Cu₁₆Y₇LiO₃₂ [P1] by HSE06 → enthalpy of formation -1.57 eV per atom